Simulation summary

The reaction HfCp(NMe2)3 → C11H22HfN3* + H* (by C-H scission; HfCp(NMe2)3 = (cyclopentadienyl)tris(dimethylamido)hafnium) on bare Cu(111) (0.88 nm² cell) was studied in r2SCAN+rVV10, where its dTS(C–H) of the bond cleaved in the reaction equals 1.83 angstrom, its lower bound on the imaginary frequency along the reaction coordinate at the transition state equals 246 1/cm and its ΔE_ZPE of the transition state with respect to the isolated reactants equals -0.17 eV.

The reaction aniline → C6H6N* + H* (by C-H scission, on the surface's metal atoms) on W(110) surface covered by half a monolayer of oxygen on triply coordinated sites in a (2×1) pattern (surface cell area 1.13 nm²) was studied in r2SCAN+rVV10, where its dTS(C–H) of the bond cleaved in the reaction equals 1.46 angstrom, its lower bound on the imaginary frequency along the reaction coordinate at the transition state equals 726 1/cm and its ΔE_ZPE of the transition state with respect to the isolated reactants equals -0.09 eV.

The reaction InCp → C5H4In* + H* (by C-H scission; InCp = (cyclopentadienyl)indium) on bare Mo(110) slab (surface cell area 1.12 nm²) was studied in r2SCAN+rVV10, where its dTS(C–H) of the bond cleaved in the reaction equals 1.50 angstrom and its lower bound on the imaginary frequency along the reaction coordinate at the transition state equals 920 1/cm.

The reaction Me* → CH2* + H* (ligand's decomposition on a metal; following CH4 → Me* + H) on uncovered Ru(0001) surface (1.01 nm² supercell) was studied in r2SCAN+rVV10, where its d(C–H) at the TS (bond cleaved) equals 1.58 angstrom and its νi(TS), lower bound equals 850 1/cm.